[r2SCAN+rVV10] Cu3BrCl2 (Imm2), spin-restricted: theoretical minimum direct band gap = 0.94 eV
[HSE06 hybrid DFT] TlYTe2 (R-3m): theoretical minimum direct band gap = 2.03 eV, crystal density = 6.52 g/cm^3, energy relative to competing phases = -62 meV atom⁻¹ [experimental value: density = 6.49 g/cm³ (α-NaFeO2 type, X-ray density)]
[HSE06 hybrid DFT] KPd2O3 (R-3m): theoretical minimum direct band gap = 2.10 eV
[HSE06 hybrid DFT] NaHfPS (R3m): theoretical minimum direct band gap = 2.32 eV, crystal density = 5.30 g/cm^3, energy relative to competing phases = 63 meV atom⁻¹